DFT results

[LAK + Landauer transport] interstitial O at a Σ17 61.9° (1 -5 5)/(-7 -1 1) asymmetric GB in bcc Mo, 60 sites prescreened with a machine-learned potential, this one at rank 38 from the most stable, 0.71 solute atoms per square nanometre (remark: the same calculation in r2SCAN missed its lab check on pure metals' clean boundaries; may depend on the cell's size): solute-induced increase in specific grain boundary resistance = 0.041 fΩ m², RA = 1.07 fΩ m², mean reflection coefficient for electrons arriving from the (1 -5 5) grain = 54.0 %, mean reflection coefficient for electrons arriving from the (-7 -1 1) grain = 56.7 %, Landauer conductance divided by cross-sectional area = 0.5196 ×10¹⁵ S/m²
[LAK + Landauer transport] hcp Ru asymmetric 70° GB (10 -6 -4 1)/(8 -6 -2 -9) with interstitial O, 137 sites prescreened with a machine-learned potential, this one at rank 56 from the most stable, 0.99 solute atoms per square nanometre (remark: the same calculation in r2SCAN missed its lab check on pure metals' clean boundaries): solute-induced increase in specific grain boundary resistance = 0.137 fΩ m², RA = 0.902 fΩ m², mean reflection coefficient for electrons arriving from the (10 -6 -4 1) grain = 56.1 %, mean reflection coefficient for electrons arriving from the (8 -6 -2 -9) grain = 61.4 %, Landauer conductance divided by cross-sectional area = 0.6513 ×10¹⁵ S/m²
[PBEsol + Landauer transport] Al at the Σ3 (111)[1-10] symmetric tilt grain boundary (coherent twin) in fcc Cu, substituting for Cu, 6.02 solute atoms per nm² (remark: the same calculation in r2SCAN missed its lab check on pure metals' clean boundaries; the solute hardly binds there; the solute's site lies off the boundary plane; may not be converged): solute-induced increase in specific grain boundary resistance = 0.0626 fΩ m², RA = 0.0893 fΩ m², 1 − T̄ (T̄ = mean electron transmission probability) = 9.05 %, Landauer conductance divided by cross-sectional area = 1.014 ×10¹⁵ S/m²